DFT results

As_Ga near the interface of pseudomorphic In0.5Ga0.5As on InP(001) (depth 5.2 Å in In0.5Ga0.5As from interface 1, 4 As nearest neighbours) was studied in r²SCAN (remark: one site in one model; one charge is only metastable; the same calculation in HSE06 missed its lab check), where its transition level above valence band of In0.5Ga0.5As (+2/+1) equals -0.05 eV and its transition level above valence band of In0.5Ga0.5As (+1/0) equals 0.25 eV.
the oxygen vacancy (V_O) close to the interface of arsenic-terminated In0.5Ga0.5As(001) with Al2O3 (in amorphous Al2O3, 1.8 Å from interface 1, where the upper (001) face of In0.5Ga0.5As, terminated by As, meets Al2O3, with 4 bonds to Al) was studied in HISS (remark: one site in one model; one charge is only metastable; the carrier is trapped on other atoms nearby; the same calculation in HSE06 missed its lab check), where its transition level above valence band of In0.5Ga0.5As (+1/0) equals -0.17 eV.